Simulation summary

Crystal & Space group & Case & Method & κ$_{lat}$ (a axis) [W/mK] & Lattice thermal conductivity κ$_{l}$ in the b direction [W/mK] & κ$_{L}$,c [W/mK] \\
\hline
Tm(SeO3)Cl & Pnma & at 300 K & r2SCAN meta-GGA & 1.3 & 3.9 & 2.3 \\